Q: What does r2SCAN meta-GGA give for Th3C4N2 (space group C2/m)?
A: The volume is 16.2 Å³ per atom.

Q: What does r2SCAN+D4 give for NSF (space group P1)?
A: The volume is 18.2 Å³ per atom.